Computed values

compound	symmetry	system	functional	remark	result
bare Ge(100), with buckled dimers (p(2×2))	-	C atom (in C2H6N; bonded to 3 H and N; one of 2 alike) of the adsorbed product of the step Ta(NMe2)5 → Ta(NMe2)4* + NMe2*, coverage 0.78 per nm²	PBEsol ΔSCF on r2SCAN+rVV10 geometries	not checked against measurements; the product may have lower forms	core-level C 1s binding-energy shift (relative to C bonded to 3 H and N in gaseous Ta(NMe2)5) -0.38 eV
fluorinated m-HfO2(-111) at a coverage of 18.3 F atoms nm⁻²	-	C atom (bonded to 3 H and N; one of 6 alike) of intact adsorbed SiH(NMe2)3, at a coverage of 0.76/nm²	HSE06 ΔSCF on r2SCAN+rVV10 geometries	not checked against measurements; the surface is metastable, as it has a lower form; a bond of the surface opens	core-level C 1s binding-energy shift (relative to C bonded to 3 H and N in gaseous SiH(NMe2)3) 2.03 eV
clean (111) surface of iridium	-	C atom (in C2H6N; bonded to 3 H and N; one of 2 alike) of reacted ZrCp(NMe2)3 (split into C9H17N2Zr (on Ir) and C2H6N (on Ir)), at a coverage of 0.98/nm²	RPBE ΔSCF on r2SCAN+rVV10 geometries	not checked against measurements; other products may be lower	core-level C 1s binding-energy shift (relative to C bonded to 3 H and N in gaseous ZrCp(NMe2)3, after adding the adsorbate-free surface's work function) -0.32 eV
clean (110) surface of molybdenum	-	C atom (bonded to H and 2 C, and to Mo of the surface; one of 2 alike) of intact adsorbed Pt(MeCp)Me3, at a coverage of 0.89/nm²	PBEsol ΔSCF on r2SCAN+rVV10 geometries	not checked against measurements; partly dissociated, with a bond stretched by over 18%	core-level C 1s binding-energy shift (relative to C bonded to H, 2 C and Pt in gaseous Pt(MeCp)Me3, C-C 1.43 Å, C-Pt 2.33 Å, after adding the adsorbate-free surface's work function) -1.36 eV
4H-SiC	P6_3mc, #186	Ti_Si-Mg_Si complex, 4H polytype, charge -2, on the Si site with 4 C at 1.88 to 1.89 Å, atom: C with 2 Si at 1.80 to 1.81 Å, 1 Ti at 1.91 Å and 1 Mg at 2.09 Å, 1.9 Å from the defect	PBEsol ΔSCF on r2SCAN geometries	such values missed their lab check	core-level C 1s binding-energy shift (relative to the same site in the perfect crystal) -2.08 eV; core-level C 1s binding-energy shift (relative to the mean over C's sites in the perfect crystal) -2.10 eV
pristine CoSi2(111) terminated by a complete Si–Co–Si triple layer	-	C atom (bonded to 2 H and 2 C; one of 2 alike) of intact adsorbed BuSH, at a coverage of 0.91/nm²	PBEsol ΔSCF on r2SCAN+rVV10 geometries	not checked against measurements; the hole is probably overscreened in this small cell	core-level C 1s binding-energy shift (relative to C bonded to 2 H and 2 C in gaseous BuSH, the lower in binding energy of 2 such, after adding the adsorbate-free surface's work function) -0.72 eV
amorphous Al2O3 with 7.2 F per nm²	-	C atom (bonded to 3 H and Si; one of 3 alike) of intact adsorbed SiHMe3, coverage 0.90 per nm²	PBEsol ΔSCF on r2SCAN+rVV10 geometries	not checked against measurements; one small patch, and a learned potential made the glass; the surface is metastable, as it has a lower form	core-level C 1s binding-energy shift (relative to C bonded to 3 H and Si in gaseous SiHMe3) 0.33 eV
(101) surface of α-cristobalite SiO2 bearing 2.4 trimethylsiloxy and 2.4 OH groups per square nanometer	-	C atom (in COS; bonded to O and S, and to C of the surface) of reacted COS (turned into C2H3OS (with CH3 from the slab, on Si)), at a coverage of 0.61/nm²	HSE06 ΔSCF on r2SCAN+rVV10 geometries	not checked against measurements; one of several forms of this termination; other products may be lower; less sure, as electrons probably drifted into a level that the hole pulls down	core-level C 1s binding-energy shift (relative to C bonded to O and S in gaseous COS) -2.83 eV
(111)-oriented TiN with one NH on every N site of the next growth layer	-	C atom (in C9H21O3Ti; bonded to H, O and 2 C; one of 3 alike) of the adsorbed product of the step N-H* + Ti(OiPr)4 → N-Ti(OiPr)3* + iPrOH, at a coverage of 1.08/nm²	r2SCAN ΔSCF on r2SCAN+rVV10 geometries	not checked against measurements; an idealized termination; the product may have lower forms; the hole is probably overscreened in this small cell	core-level C 1s binding-energy shift (relative to C bonded to H, O and 2 C in gaseous Ti(OiPr)4, after adding the adsorbate-free surface's work function) -1.42 eV; final-state (screening) part of the C 1s shift (relative to C bonded to H, O and 2 C in gaseous Ti(OiPr)4, after adding the adsorbate-free surface's work function) -1.28 eV
GaN(10-10) (clean surface)	-	C atom (bonded to H and 2 C, and to Ga of the surface) of intact adsorbed acetylacetone (enol), at a coverage of 1.01/nm²	HSE06 ΔSCF on r2SCAN+rVV10 geometries	not checked against measurements; at best metastable, as a reacted form is lower	core-level C 1s binding-energy shift (relative to C bonded to H and 2 C in gaseous Hacac) -0.91 eV
clean β-Si3N4(0001) surface	-	C atom (bonded to H, 2 C and Ru; one of 6 alike) of intact adsorbed Ru(EtCp)2, at a coverage of 0.67/nm²	PBEsol ΔSCF on r2SCAN+rVV10 geometries	not checked against measurements; the surface is metastable, as it has a lower form; partly dissociated, with a bond stretched by over 18%	core-level C 1s binding-energy shift (relative to C bonded to H, 2 C and Ru in gaseous Ru(EtCp)2, a mean over 6 such atoms) 0.39 eV
bare W(110)	-	C atom (bonded to 2 H and 2 C; C-C 1.52 Å) of intact adsorbed BuNH2, coverage 0.88 per nm²	r2SCAN ΔSCF on r2SCAN+rVV10 geometries	not checked against measurements	core-level C 1s binding-energy shift (relative to C bonded to 2 H and 2 C in gaseous BuNH2, 1.52 and 1.52 Å from its heavy neighbours, after adding the adsorbate-free surface's work function) -0.62 eV; initial-state part of the C 1s shift (relative to C bonded to 2 H and 2 C in gaseous BuNH2, 1.52 and 1.52 Å from its heavy neighbours, after adding the adsorbate-free surface's work function) 1.29 eV; final-state (screening) part of the C 1s shift (relative to C bonded to 2 H and 2 C in gaseous BuNH2, 1.52 and 1.52 Å from its heavy neighbours, after adding the adsorbate-free surface's work function) -1.91 eV
clean (0001) surface of ruthenium	-	C atom (in C6H7; bonded to H and 2 C, and to Ru of the surface; one of 4 alike) of reacted Pt(MeCp)Me3 (split into C2H6Pt (on Ru), C6H7 (on Ru) and CH3 (on Ru)), at a coverage of 0.99/nm²	PBEsol ΔSCF on r2SCAN+rVV10 geometries	not checked against measurements; other products may be lower	core-level C 1s binding-energy shift (relative to C bonded to H, 2 C and Pt in gaseous Pt(MeCp)Me3, a mean over 4 such atoms, after adding the adsorbate-free surface's work function) -0.93 eV
OH-terminated bixbyite In2O3(111) with a bridging OH density of 3.4 nm⁻²	-	C atom (in C2H6Ga; bonded to 3 H and Ga; C-Ga 1.97 Å) of the adsorbed product of the step O-H* + GaMe3 → O-GaMe2* + CH4, at a coverage of 0.56/nm²	PBEsol ΔSCF on r2SCAN+rVV10 geometries	not checked against measurements; the product may have lower forms	core-level C 1s binding-energy shift (relative to C bonded to 3 H and Ga in gaseous GaMe3) -1.36 eV
hydroxylated rutile SnO2(110), with 4.7 terminal OH and 4.7 bridging OH per nm²	-	C atom (in CH4InO; bonded to 3 H and In) of the adsorbed product of the step O-InMe2* + H2O → O-InMe(OH)* + CH4 (earlier: InMe3 binds at O-H and loses Me as CH4), coverage 0.78 per nm²	PBEsol ΔSCF on r2SCAN+rVV10 geometries	not checked against measurements; the product may have lower forms	core-level C 1s binding-energy shift (relative to C bonded to 3 H and In in gaseous InMe3) 0.37 eV
SiO2 on the polar faces of 4H-SiC	-	C atom (bonded to 1 B at 1.64 Å and 3 Si at 1.90 to 1.91 Å; bonded to the added B; 1.3 Å into the 4H-SiC from the interface at the Si face (0001) of 4H-SiC) at a Si dangling bond (backed by three C) with B in place of the Si (charge 0; 1.2 Å into the 4H-SiC from the interface at the Si face (0001) of 4H-SiC) in a stack	PBEsol ΔSCF on HSE06 geometries	atoms' shifts narrowly missed their lab check; one small model of the interface	core-level C 1s binding-energy shift (relative to the mean line inside the 4H-SiC without the defect) 0.16 eV; initial-state part of the C 1s shift (relative to the mean line inside the 4H-SiC without the defect) 0.03 eV; final-state (screening) part of the C 1s shift (relative to the mean line inside the 4H-SiC without the defect) 0.13 eV
bare anatase TiO2(101)	-	C atom (in CH3Al; bonded to 3 H and Al) of the adsorbed product of the step AlMe2* → AlMe* + Me* (earlier: AlMe3 monomer dissociates at its bond to Me), coverage 0.86 per nm²	PBEsol ΔSCF on r2SCAN+rVV10 geometries	not checked against measurements; the product may have lower forms	core-level C 1s binding-energy shift (relative to C bonded to 3 H and Al in gaseous AlMe3) -0.55 eV
F/Si(100)-(2×1) (1 ML, one F per dimer atom)	-	C atom (in C5H5N; bonded to H and 2 C; one of 3 alike) of reacted pyridine (inserted into a surface Si-Si bond), at a coverage of 0.85/nm²	PBEsol ΔSCF on r2SCAN+rVV10 geometries	not checked against measurements; other products may be lower	core-level C 1s binding-energy shift (relative to C bonded to H and 2 C in gaseous pyridine, a mean over 3 such atoms) -0.73 eV
bare Al(111)	-	C atom (in CO; bonded to O, and to Al of the surface) of the adsorbed product of the step CCTBA → CO* + C11H10Co2O5* (CCTBA dissociates at its Co-C bond), coverage 0.91 per nm²	RPBE ΔSCF on r2SCAN+rVV10 geometries	not checked against measurements; the product may have lower forms	core-level C 1s binding-energy shift (relative to C bonded to O and Co in gaseous CCTBA, a mean over 6 such atoms, after adding the adsorbate-free surface's work function) -3.37 eV
clean (001) face of TiSi2 in the C54 structure	-	C atom (bonded to 3 H and Si; one of 4 alike) of intact adsorbed SiMe3(NHSiMe3), at a coverage of 0.64/nm²	PBEsol ΔSCF on r2SCAN+rVV10 geometries	not checked against measurements; the thin slab distorts; the surface is metastable, as it has a lower form; a bond of the surface opens; the hole is probably overscreened in this small cell	core-level C 1s binding-energy shift (relative to C bonded to 3 H and Si in gaseous SiMe3(NHSiMe3), after adding the adsorbate-free surface's work function) -0.87 eV
clean β-Ga2O3(010) surface	-	C atom (in C2H6Ga; bonded to 3 H and Ga; C-Ga 1.97 Å) of reacted GaMe3 (split into C2H6Ga (on O) and CH3 (on Ga)), at a coverage of 0.73/nm²	r2SCAN ΔSCF on r2SCAN+rVV10 geometries	not checked against measurements; the surface is metastable, as it has a lower form; other products may be lower	core-level C 1s binding-energy shift (relative to C bonded to 3 H and Ga in gaseous GaMe3) 0.34 eV; initial-state part of the C 1s shift (relative to C bonded to 3 H and Ga in gaseous GaMe3) 1.66 eV; final-state (screening) part of the C 1s shift (relative to C bonded to 3 H and Ga in gaseous GaMe3) -1.32 eV
AlN(0001) surface with three F atoms per four surface Al atoms	-	C atom (bonded to 2 C and N) of intact adsorbed aniline, at a coverage of 1.00/nm²	PBEsol ΔSCF on r2SCAN+rVV10 geometries	not checked against measurements; the slab has an unscreened polarization field; a bond of the surface opens	core-level C 1s binding-energy shift (relative to C bonded to N and 2 C in gaseous aniline) 1.32 eV
clean (110) surface of tantalum	-	C atom (bonded to H and 2 C, and to 2 Ta of the surface) of intact adsorbed hexafluoroacetylacetone (enol), at a coverage of 0.81/nm²	PBEsol ΔSCF on r2SCAN+rVV10 geometries	not checked against measurements	core-level C 1s binding-energy shift (relative to C bonded to H and 2 C in gaseous Hhfac, after adding the adsorbate-free surface's work function) -2.33 eV
Pt(111), with a quarter layer of O in fcc hollows (2×2)	-	C atom (in C9H9O3Ru; bonded to 2 H, C and Ru; C-C 1.43 Å, C-Ru 2.18 Å) of the adsorbed product of the step Ru(dmbd)(CO)3 → C9H9O3Ru* + H* (Ru(dmbd)(CO)3 dissociates at a C-H bond of one of the diene's methyls; dmbd = 2,3-dimethylbutadiene), coverage 0.94 per nm²	PBEsol ΔSCF on r2SCAN+rVV10 geometries	not checked against measurements; the program warned about the relaxation's electronic state; the product may have lower forms	core-level C 1s binding-energy shift (relative to C bonded to 2 H, C and Ru in gaseous Ru(dmbd)(CO)3, after adding the adsorbate-free surface's work function) -0.21 eV
La2O3(0001) (hexagonal, hydroxylated, 10.0 OH/nm²)	-	C atom (in C8H20N2OTa; bonded to N and 3 C) of the adsorbed product of the step O-Ta(NtBu)(NEt2)2* + H2O → O-Ta(NtBu)(NEt2)(OH)* + HNEt2 (earlier: Ta(NtBu)(NEt2)3 binds at O-H and loses NEt2 as HNEt2), at a coverage of 0.83/nm²	PBEsol ΔSCF on r2SCAN+rVV10 geometries	not checked against measurements; one of several forms of this termination; the surface is metastable, as it has a lower form; the product may have lower forms; a little less sure, as it converged slowly	core-level C 1s binding-energy shift (relative to C bonded to N and 3 C in gaseous Ta(NtBu)(NEt2)3) -1.37 eV
bare NiSi(010), in the setting Pnma, whose b is the shortest axis	-	C atom (bonded to 3 H and C; one of 6 alike) of intact adsorbed W(NtBu)2(NMe2)2, coverage 0.44 per nm²	PBEsol ΔSCF on r2SCAN+rVV10 geometries	not checked against measurements; the thin slab distorts; the surface is metastable, as it has a lower form; partly dissociated, with a bond stretched by over 18%; a charge-transfer final state, so the main line may lie higher	core-level C 1s binding-energy shift (relative to C bonded to 3 H and C in gaseous W(NtBu)2(NMe2)2, after adding the adsorbate-free surface's work function) -0.04 eV
hydroxylated wurtzite ZnO(0001), with 5.6 bridging OH per nm²	-	C atom (in C4H10Al; bonded to 3 H and C; 4.0 Å above the adsorbate-free surface's top heavy atom) of reacted AlEt3 (split into C4H10Al (on O) and C2H5 (on Zn)), coverage 0.92 per nm²	r2SCAN ΔSCF on r2SCAN+rVV10 geometries	not checked against measurements; the slab has an unscreened polarization field; other products may be lower	core-level C 1s binding-energy shift (relative to C bonded to 3 H and C in gaseous AlEt3) -2.40 eV; initial-state part of the C 1s shift (relative to C bonded to 3 H and C in gaseous AlEt3) -1.48 eV; final-state (screening) part of the C 1s shift (relative to C bonded to 3 H and C in gaseous AlEt3) -0.92 eV
hexagonal BN	-	C_B, at the measured lattice, charge -1, atom: C with 3 N at 1.49 Å, part of the defect	PBEsol ΔSCF on r2SCAN geometries	such values missed their lab check	core-level C 1s binding-energy shift (relative to C on N's site at charge -1) 3.96 eV
clean (0001) surface of cobalt	-	C atom (bonded to H and 2 C, and to 2 Co of the surface) of intact adsorbed benzotriazole, at a coverage of 1.19/nm²	RPBE ΔSCF on r2SCAN+rVV10 geometries	not checked against measurements	core-level C 1s binding-energy shift (relative to C bonded to H and 2 C in gaseous benzotriazole, 1.38 and 1.40 Å from its heavy neighbours, after adding the adsorbate-free surface's work function) -0.80 eV
gaseous 2,2,2-trifluoroethanol (CF3CH2OH)	-	C atom (bonded to 2 H, O and C), isolated molecule	all-electron r2SCAN ΔSCF on r2SCAN+rVV10 geometries	-	core-level C 1s binding-energy shift (relative to C bonded to 4 H in gaseous CH4) 2.67 eV
cubic InP	F-43m, #216	O_P-C_P complex, charge 0, atom: C with 4 In at 2.18 to 2.26 Å, part of the defect	HSE06 ΔSCF on r2SCAN geometries	such values missed their lab check; one k-point can split like atoms by about 0.3 eV	core-level C 1s binding-energy shift (relative to C on P's site at charge -1) 0.41 eV
GaAs(110) (clean surface)	-	C atom (in C2H5; bonded to 3 H and C) of reacted GaEt3 (split into C4H10Ga (on As) and C2H5 (on Ga)), at a coverage of 0.74/nm²	HSE06 ΔSCF on r2SCAN+rVV10 geometries	not checked against measurements; other products may be lower	core-level C 1s binding-energy shift (relative to C bonded to 3 H and C in gaseous GaEt3) -1.08 eV